According to B3LYP-D4/C-PCM with no outer waters, aqueous [HfCl2(H2O)5]²⁺ (distorted pentagonal bipyramidal, singlet) has a length of the shortest Hf–Cl bond of 2.417 Å, a maximum Hf–Cl bond length of 2.476 Å, a shortest Hf–OH2 bond length of 2.200 Å and a greatest hafnium–oxygen bond length to an aqua ligand of 2.272 Å.